DFT results

At the SCAN+rVV10 level, V5WN6 in #189 shows a theoretical E_gap of 0.0 eV.
At the HSE06 level, Rh2ZnGe in #123 shows a density of states within about 0.2 eV of the Fermi energy of 0.305 states/eV per atom, an average v_F of 5.262 10⁵ m/s, an isotropic shear modulus μ (Hill approximation) of 51.59 GPa, a modulus of elasticity (Hill average) of 142.4 GPa, an elastic stiffness constant C11 of 285.8 GPa and an elastic stiffness constant C12 of 175.6 GPa.
According to HISS, Mo3Si4Ge2 in #5 has a theoretical E_gap of 0.6 eV.
At the MACE-MPA-0 (machine-learned potential) level, Mg2SnSiP4 in I-4 shows an isotropic shear modulus μ (Hill approximation) of 28.66 GPa, a modulus of elasticity (Hill average) of 76.54 GPa, an elastic stiffness constant C11 of 107.7 GPa, an elastic stiffness constant C12 of 64.96 GPa, an elastic stiffness constant C13 of 64.61 GPa and an elastic stiffness constant C33 of 94.61 GPa.
At the PBEsol+DMFT level, Fe2CoSi in C2/m shows a largest screened d-shell local moment in the paramagnetic phase of 1.599 Bohr magnetons, an instantaneous d-shell moment (maximum over sites) of 2.216 Bohr magnetons and a mass enhancement m*/m of 3.584.
According to SevenNet-0+D3(BJ) (machine-learned potential), CsRbAgSb in #11 (remark: doubtful: it relaxed to a cell whose proportions differ from the given one's by over 8%) has a K_0 of 16 GPa.
According to PET-MAD-S 1.6+D3(BJ) (machine-learned potential), Ba2AuAs in #166 has a K_0 of 30 GPa.
According to r²SCAN, Fe3PdP in Pm-3m has a theoretical E_gap of 0.0 eV.